Simulation summary

TaNbP8 (#123) was studied in DFT-PBEsol, where its heat of formation equals -0.32 eV atom⁻¹. NbMo2ReS8 (#187) was studied in PBE+D3(BJ), where its heat of formation equals -0.88 eV atom⁻¹. Within DFT-PBE, La2TiFeO6 (P4/mmm) is found to have a heat of formation of -2.79 eV atom⁻¹. Within DFT-PBE, CaF2-type NiSi2 is found to have a heat of formation of -0.35 eV atom⁻¹. In the lab, it shows a formation enthalpy of -94.5 kJ/mol (298 K).